Formula	Space group	Case	Functional	Remark	Result
tetragonal Ti₂NbN₃	I4/mmm	(001) facet, film 12.8 angstroms in thickness	r²SCAN	-	DOS near E_F (about ±0.2 eV) 0.457 states/eV per atom
rhombohedral AgAl	R-3m	(11-20) facet, film 7.3 angstroms in thickness	GGA-PBEsol	-	DOS near E_F (about ±0.2 eV) 0.341 states/eV per atom
TiNbGe2Si2	C2	(100) surface, 8.5 Å film	GGA-PBEsol	-	DOS near E_F (about ±0.2 eV) 0.597 states/eV per atom
LiBi	P4/mmm	(110) surface, 18.8 Å film	GGA-PBEsol	-	DOS near E_F (about ±0.2 eV) 0.415 states/eV per atom
InP	-	(110) thin film, around 8 Å in thickness	AM05	-	DOS near E_F (about ±0.2 eV) 0.342 states/eV per atom
hexagonal MnCo	P-6m2	-	GGA-PBEsol	-	DOS near E_F (about ±0.2 eV) 1.297 states/eV per atom; average Fermi velocity 3.180 10⁵ m/s
monoclinic HfPtS₂Te₂	Pm	2D form, 1L	RPBE	-	DOS near E_F (about ±0.2 eV) 0.274 states/eV per atom
hcp Ag	P63/mmc	(0001) surface, 4.7 Å film	RPBE	doubtful	DOS near E_F (about ±0.2 eV) 0.287 states/eV per atom
cubic Ru	Fm-3m	(311) facet, film 4.6 angstroms in thickness	optB88-vdW	-	DOS near E_F (about ±0.2 eV) 1.481 states/eV per atom
trigonal EuMg₂Bi₂	P-3m1	-	r²SCAN+D4	-	DOS near E_F (about ±0.2 eV) 0.342 states/eV per atom; spin polarization around the Fermi energy 99.64 %; largest local magnetic moment (spin contribution) 6.587 Bohr magnetons
rutile-type RuO₂	-	(001) facet, film 6.2 angstroms in thickness	GGA-PBEsol	-	DOS near E_F (about ±0.2 eV) 0.590 states/eV per atom
CoNiSi4	-	(100) film, about 8 Å thick ({110} on the underlying cubic axes)	GGA-PBE	-	DOS near E_F (about ±0.2 eV) 0.408 states/eV per atom
cubic In	Im-3m	(111) facet, film 7.7 angstroms in thickness	WC	doubtful	DOS near E_F (about ±0.2 eV) 0.455 states/eV per atom
orthorhombic ZrTa₄C₅	Immm	(010) facet, film 4.5 angstroms in thickness	GGA-PBE	-	DOS near E_F (about ±0.2 eV) 0.412 states/eV per atom
tetragonal HfVSi	P4/nmm	(100) facet, film 9.1 angstroms in thickness	r²SCAN	-	DOS near E_F (about ±0.2 eV) 0.787 states/eV per atom
hcp Y	P63/mmc	-	r²SCAN+rVV10	-	DOS near E_F (about ±0.2 eV) 1.854 states/eV per atom; average Fermi velocity 2.838 10⁵ m/s